BaLaCr2O8 [C2] by r2SCAN+U → electrons per atom (filled shells, Cr 3d) 3.9, band centre from the Fermi level (filled shells, Cr 3d) -5.77 eV, electrons per atom (filled shells, O 2p) 4.7, band centre from the Fermi level (filled shells, O 2p) -4.41 eV
monoclinic Ca3Hf2TiAs6 [C2/m, No. 12] by r2SCAN meta-GGA → electrons per atom (filled shells, Hf 5d) 2.8, electrons per atom (filled shells, Ti 3d) 2.6, band centre from the Fermi level (filled shells, Ti 3d) -2.45 eV, electrons per atom (filled shells, As 4s) 1.7, band centre from the Fermi level (filled shells, As 4s) -10.67 eV, electrons per atom (filled shells, As 4p) 4.3
monoclinic Cs5Br2Cl3 [C2/m, No. 12] by r2SCAN+rVV10 → electrons per atom (filled shells, Cs 5p) 6.0, band centre from the valence band top (filled shells, Cs 5p) -6.18 eV, electrons per atom (filled shells, Br 4p) 5.8, band centre from the valence band top (filled shells, Br 4p) -0.27 eV, electrons per atom (filled shells, Cl 3p) 5.8, band centre from the valence band top (filled shells, Cl 3p) -0.39 eV
monoclinic RbLiScBr5 [C2/c, No. 15] by r2SCAN+rVV10 → electrons per atom (filled shells, Rb 4p) 6.0, band centre from the valence band top (filled shells, Rb 4p) -8.88 eV, electrons per atom (filled shells, Sc 3d) 1.5, electrons per atom (filled shells, Br 4p) 5.6, band centre from the valence band top (filled shells, Br 4p) -1.22 eV
Rb2BaPt2(CN)8 [P4/mmm] by r2SCAN meta-GGA → electrons per atom (filled shells, Rb 4p) 6.0, band centre from the valence band top (filled shells, Rb 4p) -9.85 eV, electrons per atom (filled shells, Ba 5p) 6.0, band centre from the valence band top (filled shells, Ba 5p) -11.16 eV, electrons per atom (filled shells, Pt 5d) 8.6, band centre from the valence band top (filled shells, Pt 5d) -3.07 eV
rhombohedral YPt3Ga3 [R-3, No. 148] by r2SCAN meta-GGA → electrons per atom (filled shells, Ga 4p) 2.1, band centre from the Fermi level (filled shells, Ga 4p) -4.13 eV
moëloite (Pb6Sb6S17) by r2SCAN meta-GGA → electrons per atom (filled shells, Pb 6s) 2.0, band centre from the valence band top (filled shells, Pb 6s) -7.09 eV, electrons per atom (filled shells, Pb 6p) 1.5, electrons per atom (filled shells, Sb 5s) 1.8, band centre from the valence band top (filled shells, Sb 5s) -8.46 eV, electrons per atom (filled shells, Sb 5p) 2.4
triclinic V5Mo2Al2 [P-1, No. 2] by r2SCAN meta-GGA → electrons per atom (filled shells, V 3d) 3.9, band centre from the Fermi level (filled shells, V 3d) -1.47 eV, electrons per atom (filled shells, Mo 4d) 5.4, band centre from the Fermi level (filled shells, Mo 4d) -2.41 eV, electrons per atom (filled shells, Al 3p) 2.5, band centre from the Fermi level (filled shells, Al 3p) -3.38 eV
monoclinic Sr3Ir2C [C2/c, No. 15] by r2SCAN meta-GGA → electrons per atom (filled shells, Ir 5d) 8.3, band centre from the Fermi level (filled shells, Ir 5d) -2.59 eV, electrons per atom (filled shells, C 2p) 3.4, band centre from the Fermi level (filled shells, C 2p) -4.33 eV
CaGaGe3 [P21/m] by r2SCAN meta-GGA → electrons per atom (filled shells, Ga 4s) 1.1, band centre from the Fermi level (filled shells, Ga 4s) -7.43 eV, electrons per atom (filled shells, Ga 4p) 2.1, band centre from the Fermi level (filled shells, Ga 4p) -4.34 eV, electrons per atom (filled shells, Ge 4s) 1.4, band centre from the Fermi level (filled shells, Ge 4s) -9.14 eV
tetragonal K4U3MoO12 [I4/mmm, No. 139] by r2SCAN+U → electrons per atom (filled shells, Mo 4d) 4.0, band centre from the valence band top (filled shells, Mo 4d) -2.42 eV, electrons per atom (filled shells, O 2p) 4.7, band centre from the valence band top (filled shells, O 2p) -3.12 eV
monoclinic Ba5Pt2Zn5 [C2/m, No. 12] by r2SCAN meta-GGA → electrons per atom (filled shells, Ba 5p) 6.0, band centre from the Fermi level (filled shells, Ba 5p) -14.11 eV, electrons per atom (filled shells, Pt 5d) 9.5, band centre from the Fermi level (filled shells, Pt 5d) -3.02 eV, electrons per atom (filled shells, Zn 3d) 10, band centre from the Fermi level (filled shells, Zn 3d) -7.42 eV
orthorhombic Ba3AgAu2 [Cmmm, No. 65] by r2SCAN meta-GGA → electrons per atom (filled shells, Ba 5p) 6.0, band centre from the Fermi level (filled shells, Ba 5p) -14.36 eV, electrons per atom (filled shells, Ag 4d) 9.9, band centre from the Fermi level (filled shells, Ag 4d) -4.97 eV, electrons per atom (filled shells, Au 5d) 9.9, band centre from the Fermi level (filled shells, Au 5d) -4.55 eV
orthorhombic VFeRuIr [Pmmm, No. 47] by r2SCAN meta-GGA → electrons per atom (filled shells, V 3d) 3.8, band centre from the Fermi level (filled shells, V 3d) -2.58 eV, electrons per atom (filled shells, Fe 3d) 6.5, band centre from the Fermi level (filled shells, Fe 3d) -3.20 eV, electrons per atom (filled shells, Ru 4d) 7.4, band centre from the Fermi level (filled shells, Ru 4d) -2.95 eV
hexagonal Sc6CrTe2 [P-62m, No. 189] by r2SCAN meta-GGA → electrons per atom (filled shells, Sc 3d) 1.9, band centre from the Fermi level (filled shells, Sc 3d) -1.41 eV, electrons per atom (filled shells, Cr 3d) 5.1, band centre from the Fermi level (filled shells, Cr 3d) -1.95 eV, electrons per atom (filled shells, Te 5s) 1.7, band centre from the Fermi level (filled shells, Te 5s) -12.88 eV
triclinic ZnGa7Al4 [P-1, No. 2] by r2SCAN meta-GGA → electrons per atom (filled shells, Al 3p) 1.9, band centre from the Fermi level (filled shells, Al 3p) -4.80 eV
orthorhombic Nb2Pt3 [Immm, No. 71] by r2SCAN meta-GGA → electrons per atom (filled shells, Nb 4d) 4.2, band centre from the Fermi level (filled shells, Nb 4d) -2.82 eV, electrons per atom (filled shells, Pt 5d) 8.8, band centre from the Fermi level (filled shells, Pt 5d) -3.97 eV
orthorhombic MnNiAu [Cmcm, No. 63] by r2SCAN meta-GGA → electrons per atom (filled shells, Mn 3d) 5.6, band centre from the Fermi level (filled shells, Mn 3d) -3.08 eV, electrons per atom (filled shells, Ni 3d) 8.9, band centre from the Fermi level (filled shells, Ni 3d) -1.65 eV, electrons per atom (filled shells, Au 5d) 9.7, band centre from the Fermi level (filled shells, Au 5d) -5.23 eV
orthorhombic Sc3RhGa5 [Amm2, No. 38] by r2SCAN meta-GGA → electrons per atom (filled shells, Ga 4p) 2.4, band centre from the Fermi level (filled shells, Ga 4p) -3.13 eV
orthorhombic CaMgPdGa2 [Imm2, No. 44] by r2SCAN meta-GGA → electrons per atom (filled shells, Pd 4d) 9.5, band centre from the Fermi level (filled shells, Pd 4d) -3.31 eV, electrons per atom (filled shells, Ga 4s) 1.3, band centre from the Fermi level (filled shells, Ga 4s) -6.28 eV, electrons per atom (filled shells, Ga 4p) 2.7, band centre from the Fermi level (filled shells, Ga 4p) -2.50 eV
orthorhombic KCaAlTe3 [Cmcm, No. 63] by r2SCAN+rVV10 → electrons per atom (filled shells, K 3p) 6.0, band centre from the valence band top (filled shells, K 3p) -13.91 eV, electrons per atom (filled shells, Al 3p) 1.9, electrons per atom (filled shells, Te 5s) 1.8, band centre from the valence band top (filled shells, Te 5s) -10.41 eV, electrons per atom (filled shells, Te 5p) 4.9
tetragonal CsRb4CuO2Se [P4/mmm, No. 123] by r2SCAN+rVV10 → electrons per atom (filled shells, Cs 5p) 5.9, band centre from the valence band top (filled shells, Cs 5p) -9.31 eV, electrons per atom (filled shells, Rb 4p) 6.0, band centre from the valence band top (filled shells, Rb 4p) -11.81 eV, electrons per atom (filled shells, Cu 3d) 9.5, band centre from the valence band top (filled shells, Cu 3d) -1.88 eV
hexagonal SnTa3S8 [P63mc, No. 186] by r2SCAN meta-GGA → electrons per atom (filled shells, Sn 5s) 1.7, band centre from the Fermi level (filled shells, Sn 5s) -6.03 eV, electrons per atom (filled shells, Sn 5p) 1.7, electrons per atom (filled shells, Ta 5d) 3.6, electrons per atom (filled shells, S 3p) 4.5, band centre from the Fermi level (filled shells, S 3p) -3.58 eV
tetragonal NiRh2ZnC [P4/mmm, No. 123] by r2SCAN meta-GGA → electrons per atom (filled shells, Ni 3d) 8.8, band centre from the Fermi level (filled shells, Ni 3d) -1.98 eV, electrons per atom (filled shells, Rh 4d) 8.2, band centre from the Fermi level (filled shells, Rh 4d) -2.81 eV, electrons per atom (filled shells, Zn 3d) 10, band centre from the Fermi level (filled shells, Zn 3d) -7.06 eV
orthorhombic CsK2LiH4 [Cmcm, No. 63] by r2SCAN meta-GGA → electrons per atom (filled shells, Cs 5p) 6.0, band centre from the valence band top (filled shells, Cs 5p) -8.03 eV, electrons per atom (filled shells, K 3p) 6.0, band centre from the valence band top (filled shells, K 3p) -12.77 eV, electrons per atom (filled shells, H 1s) 1.6, band centre from the valence band top (filled shells, H 1s) -0.53 eV
CaMg2Al9 [R-3m] by r2SCAN meta-GGA → electrons per atom (filled shells, Al 3p) 2.4, band centre from the Fermi level (filled shells, Al 3p) -3.78 eV
orthorhombic NiPtZn2 [Pmmn, No. 59] by r2SCAN meta-GGA → electrons per atom (filled shells, Ni 3d) 9.1, band centre from the Fermi level (filled shells, Ni 3d) -1.52 eV, electrons per atom (filled shells, Pt 5d) 9.3, band centre from the Fermi level (filled shells, Pt 5d) -3.74 eV, electrons per atom (filled shells, Zn 3d) 10, band centre from the Fermi level (filled shells, Zn 3d) -7.49 eV
tetragonal Ti5AuGa2 [I4/mcm, No. 140] by r2SCAN meta-GGA → electrons per atom (filled shells, Ti 3d) 2.9, band centre from the Fermi level (filled shells, Ti 3d) -1.30 eV, electrons per atom (filled shells, Au 5d) 9.4, band centre from the Fermi level (filled shells, Au 5d) -5.39 eV, electrons per atom (filled shells, Ga 4s) 1.2, band centre from the Fermi level (filled shells, Ga 4s) -6.62 eV
tetragonal Sr2Pd4CuSn3 [P-4m2, No. 115] by r2SCAN meta-GGA → electrons per atom (filled shells, Sn 5p) 3.0, band centre from the Fermi level (filled shells, Sn 5p) -2.72 eV
Sr3Sb2O [Pbam] by r2SCAN+rVV10 → electrons per atom (filled shells, Sb 5s) 1.7, band centre from the valence band top (filled shells, Sb 5s) -9.05 eV, electrons per atom (filled shells, Sb 5p) 4.4, band centre from the valence band top (filled shells, Sb 5p) -2.14 eV, electrons per atom (filled shells, O 2p) 5.4, band centre from the valence band top (filled shells, O 2p) -2.81 eV
LaYPt10 [Pmmm] by r2SCAN meta-GGA → electrons per atom (filled shells, La 5d) 2.0, band centre from the Fermi level (filled shells, La 5d) -3.40 eV, electrons per atom (filled shells, La 4f) 0.2, band centre from the Fermi level (filled shells, La 4f) -2.22 eV, electrons per atom (filled shells, Y 4d) 1.8, band centre from the Fermi level (filled shells, Y 4d) -3.30 eV
monoclinic HfCrMn [Pm, No. 6] by r2SCAN meta-GGA → electrons per atom (filled shells, Hf 5d) 3.1, band centre from the Fermi level (filled shells, Hf 5d) -1.86 eV, electrons per atom (filled shells, Cr 3d) 5.1, band centre from the Fermi level (filled shells, Cr 3d) -1.92 eV, electrons per atom (filled shells, Mn 3d) 5.7, band centre from the Fermi level (filled shells, Mn 3d) -2.67 eV